Computed values

| Formula | Symmetry | Case | Theory | Result |
|---|---|---|---|---|
| LaTiSi₂ | Pmn2₁ | (001) biaxial strain, ε = +1% | PBE | longest distance from La to its first shell of neighbours 3.221 Å; strain normal to the (001) plane -0.614 % |
| MnFe₃ | P4/mmm | (100) biaxial strain, ε = +1% | optB88-vdW | density of states within about 0.2 eV of the Fermi level 1.030 states/eV per atom; mean Fermi velocity 2.497 10⁵ m/s; spin polarisation near the Fermi level 40.64 %; largest spin moment on one atom 2.245 μB |